Q: What does PET-OMAD-S (machine-learned potential) give for InAl3N2As2 (P3m1)?
A: The formation energy per atom is -0.38 eV/atom.

Task: estimate the PET-MAD-S 1.6 (machine-learned potential) result for Ti3C2Si (P6_3/mmc, #194).
Answer: formation energy per atom -0.97 eV/atom

Q: What does optB86b-vdW give for Sn2Cd3SSe4 (Imm2, #44) (remark: doubtful: it includes the strain energy of another functional's geometry)?
A: The formation energy per atom is -0.47 eV/atom.

Q: What does AM05 give for Pt2CuGa (P4/mmm)?
A: The formation energy per atom is -0.50 eV/atom.

Task: estimate the DFT (PBEsol) result for ordered Zn2AsI0.5Br0.5 (I-4, #82).
Answer: formation energy per atom -0.37 eV/atom

Q: What does r2SCAN meta-GGA give for LaInF4 (C2/c)?
A: The formation energy per atom is -3.46 eV/atom.

Q: What does DFT (PBEsol) give for CoCu8 (I4/mmm)?
A: The formation energy per atom is 0.08 eV/atom.

Q: What does r2SCAN meta-GGA give for Pd4SnBi (F-43m, #216)?
A: The formation energy per atom is -0.07 eV/atom.

Q: What does DFT (PBEsol) give for Ra2LaPO6 (Fm-3m, #225)?
A: The formation energy per atom is -2.76 eV/atom.

Task: estimate the DFT-LDA result for Ti4CuZn (P4/mmm, #123) (remark: doubtful: it includes the strain energy of another functional's geometry).
Answer: formation energy per atom -0.13 eV/atom

Q: What does AM05 give for NaBeAs (P6_3/mmc, #194)?
A: The formation energy per atom is -0.34 eV/atom.

Q: What does DFT-LDA give for CaY2O4 (Fd-3m) (remark: doubtful: it includes the strain energy of another functional's geometry)?
A: The formation energy per atom is -3.75 eV/atom.

Q: What does DFT (PBEsol) give for NaZnAsO4 (I-4, #82)?
A: The formation energy per atom is -1.55 eV/atom.

Task: estimate the DFT (PBEsol) result for Mg3Hg3Se5Te (P3m1, #156).
Answer: formation energy per atom -0.67 eV/atom

Q: What does RPA@r²SCAN give for NaLiTiF6 (P312)?
A: The formation energy per atom is -3.32 eV/atom.

Q: What does r2SCAN meta-GGA give for In2AlBP4 (Amm2, #38)?
A: The formation energy per atom is -0.24 eV/atom.

Task: estimate the DFT (PBEsol) result for LaGd2Al3Te6 (P1, #1).
Answer: formation energy per atom -1.02 eV/atom

Q: What does PET-OMat-S (machine-learned potential) give for Mn8B3C (P422, #89)?
A: The formation energy per atom is -0.29 eV/atom.

Task: estimate the PET-OMAD-S (machine-learned potential) result for ordered CdS0.25Te0.75 (Amm2, #38).
Answer: formation energy per atom -0.41 eV/atom

Task: estimate the r2SCAN meta-GGA result for Zr2HfC3 (Immm, #71).
Answer: formation energy per atom -1.09 eV/atom

Task: estimate the DFT (PBEsol) result for TaNi2Al3 (P4/mmm, #123).
Answer: formation energy per atom -0.54 eV/atom

Task: estimate the SCAN+rVV10 result for SrGe2Br6 (C2/m, #12).
Answer: formation energy per atom -1.33 eV/atom

Q: What does DFT (PBEsol) give for Re3Ag (Cmmm, #65)?
A: The formation energy per atom is 0.46 eV/atom.

Task: estimate the LAK result for AgLaCuGa2 (I-4m2, #119) (remark: doubtful: it includes the strain energy of another functional's geometry).
Answer: formation energy per atom -0.39 eV/atom

Q: What does MS-B86bl give for AuInBi (P63mc)?
A: The formation energy per atom is -0.10 eV/atom.

Q: What does HSE06 hybrid DFT give for Sr2CaAg (P4mm, #99) (remark: doubtful: it includes the strain energy of another functional's geometry)?
A: The formation energy per atom is -0.10 eV/atom.

Q: What does r2SCAN meta-GGA give for Ca2CuB (R3m)?
A: The formation energy per atom is 0.03 eV/atom.

Task: estimate the rev-vdW-DF2 result for ordered W0.5Mo1.5Nb (P4/mmm, #123) (remark: doubtful: it includes the strain energy of another functional's geometry).
Answer: formation energy per atom -0.11 eV/atom

Q: What does MACE-MPA-0 (machine-learned potential) give for Au5SiSb (P4/mmm, #123)?
A: The formation energy per atom is 0.02 eV/atom.

Task: estimate the revTPSS result for K2CdO2 (I4/mmm, #139) (remark: doubtful: it includes the strain energy of another functional's geometry).
Answer: formation energy per atom -1.06 eV/atom

Q: What does SCAN+rVV10 give for GaAl2BAs4 (R3m, #160)?
A: The formation energy per atom is -0.24 eV/atom.

Q: What does PET-OMat-S (machine-learned potential) give for ordered Cs0.5Na0.5ZnP (P-3m1, #164)?
A: The formation energy per atom is -0.43 eV/atom.